DFT results

compound  space group  method  result
ZnCdCs₂As₂  P6̄m2  HSEsol  E_form -0.5 eV atom⁻¹
V₂TaTiC₄  I4/mmm  DFT (r2SCAN)  volume 10 Å3/atom